Calculated properties

| Formula | Symmetry | System | Method | Remark | Result |
|---|---|---|---|---|---|
| SiH₂I₂ adsorbate on the silicon-terminated (111) face of CoSi₂ already covered by 16.1 additional silicon atoms per square nanometer | - | periodic surface cell of 1.12 square nanometres | rev-vdW-DF2 | this method missed its lab check on clean surfaces | ΔE_ads (negative for stable adsorption) -0.52 eV; adsorption energy penalty vs. the clean surface (positive = weaker binding) 0.01 eV |
| (224̄3) twin boundary in MoP of WC structure type | - | - | r²SCAN | not checked against measurements | work of separation (W_sep) 2.71 J m⁻² |
| Langmuir–Hinshelwood step H₂* + O* → OH* + H* on Al-terminated RuAl(100) | - | - | harmonic transition-state theory on RPBE//rev-vdW-DF2 | - | log10 k_fwd (s⁻¹ per site, unit coverages) at 200 °C 5.9; log10 k_fwd (s⁻¹ per site, unit coverages) at 300 °C 6.4; log10 k_fwd (s⁻¹ per site, unit coverages) at 400 °C 6.8; log10(k_rev/s⁻¹) at 300 °C, per site at unit coverages 6.8 |
| 2×1-reconstructed Si(001), otherwise H-terminated | - | reaction SiHCl3(g) → SiCl3* + H* (dissociative adsorption) at the two atoms of one dimer (bare Ge and bare Ge), 2.36 nm² simulation cell | transition-state theory on rev-vdW-DF2//r2SCAN+rVV10 | r2SCAN+rVV10 missed its lab check on barriers | common logarithm of the barrier-crossing frequency per free site, in s⁻¹, from the gas at 1 Torr and 400 °C -1.0; common logarithm of the barrier-crossing frequency per free site, in s⁻¹, from the gas at 1 Torr and 600 °C -0.4; common logarithm of the barrier-crossing frequency per free site, in s⁻¹, from the gas at 1 Torr and 800 °C 0.0; common logarithm of the barrier-crossing frequency per free site, in s⁻¹, from the gas at 1 Torr and 1000 °C 0.3; log10 k_ads→TS (k in s⁻¹) at 400 °C 7.7; log10 k_ads→TS (k in s⁻¹) at 600 °C 8.7 |
| the gas-phase protolysis WCl6 + HI → WCl5I + HCl | - | - | r2SCAN-D4//ωB97X-D3(BJ) | the same calculation in ωB97M-V missed its lab check on transition metals' reaction enthalpies | enthalpy of reaction at 298 K 12.4 kJ mol⁻¹ |
| Pca2₁ Hf₀.₅Zr₀.₅O₂ with Ge on 3.12% and Ti on 3.12% of the cation sites | - | relaxed lattice parameters and positions (zero stress), one Hf₁₅Zr₁₅GeTiO₆₄ SQS, no configurational averaging | r2SCAN+rVV10 | - | ECN of Ge 5.4; average first-shell bond length of Ge 1.919 Å; ECN of Hf 6.7; average first-shell bond length of Hf 2.126 Å; ECN of Zr 6.6; average first-shell bond length of Zr 2.139 Å |
| 1st TS for Ga-As cleavage with OH⁻(aq) as the etching species and the Ga(OH)₂(H₂O)-AsH₂ cluster standing in for GaAs | - | 2 further explicit waters, etchant at 1 mol/L, hydrolysis; at this point: Ga-O forms and Ga-As breaks | B3LYP-D4/C-PCM | - | Ga–As_LG distance (LG: leaving group) 3.365 Å; magnitude of the imaginary frequency ν‡ 71 cm⁻¹; bond-forming Ga–O distance 1.998 Å; angle between the forming bond and the leaving-group bond 73 deg |
| gaseous CoCl(NH2) | - | name: amidochlorocobalt | PBE0-D3(BJ)//ωB97X-D3(BJ) | not checked against measurements | vertical ionization potential 9.19 eV; EA_v 1.51 eV; adiabatic EA 1.58 eV; vertical photodetachment energy of the anion 1.75 eV |
| gaseous MoCl3(NMe2) | - | name: trichloro(dimethylamido)molybdenum | PBE0-D3(BJ)//ωB97X-D3(BJ) | not checked against measurements | vertical ionization potential 7.75 eV; adiabatic ionization potential 7.44 eV; EA_v 1.22 eV; adiabatic EA 2.07 eV; vertical photodetachment energy of the anion 2.98 eV |
| CH₂CCHCCH₂ adsorbed on the Ni/Si-terminated NiSi(111) surface | - | - | optB88-vdW//rev-vdW-DF2 | the same calculation in rev-vdW-DF2 missed its lab check | formation energy w.r.t. CH₄(g) + H₂(g) 4.60 eV |
| SrZrO₃ in its perovskite form | - | (111) film at 0% biaxial strain, space group Pnma, pseudocubic axes a ≤ b ≤ c, single domain at 0 K and fixed strain | DFT-LDA | not checked against measurements | average static dielectric constant 33.6; out-of-plane static dielectric constant 34.5; static k-value in the a direction 35.2; static dielectric tensor component εbb 32.7; c-axis static dielectric constant 32.7 |
| near-interfacial V_O defect with one H atom added, a-Al₂O₃ on a-InGaZnO₄ | - | at a depth of 2.4 Å in amorphous InGaZnO₄ from interface 1 | HISS | one site in one model; a nearby site is lower; a lower state of another sort isn't counted; a lower structure may be missing; the passivant doesn't stay bonded at the defect; its depth differs with its charge; not checked against measurements | H binding energy at fixed charge state q = +2 (free-atom reference, positive = bound) 1.40 eV |
| H-covered 4H-SiC(0001) | - | loss peak (mostly the Si-H stretch of SiH bonded to three C) in the infrared difference spectrum (after less before, reacting groups only, field normal to the surface, 20 cm-1 line width) of the step SiH3(g) + H* → SiH4(g) (at a surface Si atom), slab model with a cell area of 1.0 nm² | r2SCAN+rVV10 | the product may have lower forms | harmonic normal-mode frequency 2172 cm⁻¹ |
| Al₃Lu | Pm3̄m | Al–vacancy pair on the Lu sublattice | RPBE + transition-state theory with r2SCAN vibrations | the same calculation in r2SCAN missed its lab check on diffusion in compounds; a lower path may exist | lg D of the migrating defect, D in cm² s⁻¹, 300 °C -25.5 |
| the reaction CH3C* → CH3* + C* on Ru(10-15) | - | - | RPBE//rev-vdW-DF2 | - | activation barrier relative to the adsorbed reactant 1.09 eV |
| adsorbed MoOI₄ on Si-terminated Mo₅Si₃(110) | - | - | r2SCAN+rVV10//rev-vdW-DF2 | the same calculation in rev-vdW-DF2 missed its lab check on binding energies; some starts fell apart, so it may be short-lived | harmonic ΔG_ads at 200 °C, 10 Pa -3.36 eV; harmonic ΔG_ads at 300 °C, 10 Pa -3.05 eV; harmonic ΔG_ads at 400 °C, 10 Pa -2.75 eV |